tetragonal InAl2PAs2 (I-4m2), under 2 GPa pressure by DFT (PBEsol) -> theoretical bandgap energy 1.24 eV
tetragonal BaCaIn2Al2Te8 (P422) by rev-vdW-DF2 -> theoretical bandgap energy 0.61 eV